DFT results

Formula; Symmetry; System; Functional; Calculated bandgap energy [eV]
CdCePd intermetallic; P-62m; -; r2SCAN; 0.00
AlN; -; sheet, +0.8% biaxial strain in its plane; PBE; 2.81
Zr2CN; P4/mmm; -; PBEsol; 0.00
HfMnB; P-62m; -; PBEsol; 0.00